DFT results

According to HSE06 on r²SCAN+rVV10 geometries, zinc blende GaN with Mg on 37.5% of the cation sites and W on 12.5% of the cation sites (stress-free, one quasi-random Ga24Mg18W6N48 cell) (remark: this method missed its lab check) has a calculated bandgap (counting any defect levels) of 1.68 eV. According to r²SCAN on HSE06 geometries, Al on Zr's site next to Y on Hf's site in HfZrO4 [Pc] (polar orthorhombic phase, Hf and Zr in alternate (001) planes, charge -1, spin 1/2, about C1 symmetry, nucleus: O with 2 Zr at 2.02 to 2.26 Å and 1 Hf at 2.14 Å, 2.59 Å from the atom with the most spin) (remark: this charge is never the stable one) has a ¹⁷O nuclear quadrupole coupling e²Qq/h of 1.64 MHz and a ∫(ρ↑ − ρ↓) dV over the atom's Voronoi cell of 0.090 electrons. At the DFT-r2SCAN level, heavily doped ZnSe (F-43m) with 3.12% substitution of Se by P ([P] = 6.9×10²⁰ cm⁻³) (periodic array of neutral dopants, at the undoped r2SCAN lattice, no spin-orbit coupling) (remark: the same calculation in HSE06 missed its lab check) shows a Burstein–Moss shift ΔEBM (undoped host, rigid bands, same hole concentration) of 0.272 eV, a Drude effective mass for an equal density of holes in the rigid bands of the undoped host of 0.695 m0 and an unscreened plasmon energy of the undoped host at matched hole density in the rigid-band approximation (RBA) of 1.17 eV. According to DFT-PBEsol, the band of the O-H stretch of OH bonded to Ga and W (one mode per cell) at the reacting site after the step O-WF5* + H2O → O-WF4(OH)* + HF (earlier: WF6 binds at O-H and loses F as HF) on amorphous InGaZnO4 with 6.9 OH per nm² (1.2 nm² cell) (remark: one small patch, and a learned potential made the glass; the product may have lower forms) has an average length of the stretching bonds of 0.974 angstrom. According to DFT-r2SCAN, Zr [#194] (in shear on (0001) along [2-1-10], other stresses relaxed) has a length of the most stretched Zr–Zr bond at 15.8% shear strain of 3.438 angstrom, a length of the most stretched Zr–Zr bond at 17.5% shear strain of 3.473 angstrom, a length of the most stretched Zr–Zr bond at 19.2% shear strain of 3.508 angstrom and a length of the most stretched Zr–Zr bond at 21% shear strain of 3.544 angstrom. At the HSE06 on r²SCAN geometries level, an O atom (bonded to 1 Ga and 2 Zn; 3.33 Å from the defect) at an O vacancy holding one H (charge +1; as H on metal; the missing O was bonded to 1 Ga and 2 Zn; nearest metals Ga at 1.7 Å, Zn at 1.9 Å, Zn at 2.1 Å, Ga at 3.2 Å and Zn at 3.2 Å) in amorphous Ga-Zn oxide (Ga:Zn = 1:5) (remark: such values missed their lab check; a learned potential made the glass) shows a C_Q (e²qQ/h) of ¹⁷O of 4.95 MHz. According to HSE06 on r²SCAN geometries, an O atom (bonded to 2 In, 1 Ga and 1 Zn; 2.63 Å from the defect) at an O vacancy (charge 0; the missing O was bonded to 2 In, 1 Ga and 1 Zn; nearest metals Ga at 1.4 Å, In at 2.0 Å, In at 2.2 Å, Zn at 2.6 Å and Ga at 3.2 Å) in amorphous oxide with a metal composition of In:Ga:Zn = 3:1:1 (remark: such values missed their lab check; a learned potential made the glass; it may ionize in a larger cell) has a C_Q (e²qQ/h) of ¹⁷O of -2.42 MHz. According to LAK on r²SCAN geometries, an O atom (bonded to 2 In and 1 Ga; 2.51 Å from the defect) at interstitial H (charge +1; as a hydroxyl; nearest metals Ga at 2.3 Å, In at 2.6 Å, In at 2.6 Å, Ga at 2.7 Å and Ga at 2.7 Å) in a-InGaO (In:Ga = 1:2) (remark: such values missed their lab check; a learned potential made the glass) has a C_Q (e²qQ/h) of ¹⁷O of 5.03 MHz. At the ωB97M-V/SMD//B3LYP-D4 level, In–P oxidation by H2O2(aq) in InP modeled as the In(OH)2(H2O)-PH2 cluster (4 further explicit waters, etchant at 1 mol/L, an alternative to the lowest path found, multistep oxidation) (remark: this method missed its lab check; probably too high, as this functional overestimates saddles with a long O-O bond; the metal has fewer neighbors than in many solids, so may react far more easily than its film; the metal may hold too few waters; ωB97M-V's barriers on metals are below measured ones) shows a largest free energy barrier at 25 °C measured from the reactants or any preceding minimum of 120.9 kJ mol⁻¹. At the r²SCAN with HSE06 band edges level, Si at an interstitial site in O2 Zr1 [#29] (remark: a lower state may be missing; the guest may have taken a host atom's site; a further charge may be stable) shows a lowest thermodynamically stable charge state of -4 e. At the r²SCAN molecular dynamics level, the Al primary knock-on atom (PKA) in Al1 F3 (α-AlF3 structure, bonded to 6 F, 176-atom cell at 0 K, kicked along [-0.28 1 -0.72 -0.28], 24° from pointing at a bonded neighbour, on a line that passes 0.8 Å from the F atom 1.6 Å ahead) shows a maximum PKA displacement at a recoil energy of 42.8 eV of 4.53 angstrom, a maximum PKA displacement at a recoil energy of 51.4 eV of 5.09 angstrom, a maximum PKA displacement at a recoil energy of 61.6 eV of 5.31 angstrom, a maximum PKA displacement at a recoil energy of 67.5 eV of 5.33 angstrom and a maximum PKA displacement at a recoil energy of 74 eV of 5.02 angstrom. According to r²SCAN+rVV10, a single N atom on free-standing nanoporous graphene (one hexagon of six C atoms removed, 6 pore-edge atoms substituted by O) (at the transition state for passing through) (remark: bonds of the sheet break open; the spin state depends on the k-mesh) has a M_tot (spin) of 0.00 μB.